- SrI2 [Pnma], (001) surface, 12.8 Å film: PET-MAD-S 1.6+D3(BJ) (machine-learned potential) surface energy 0.4 J/m^2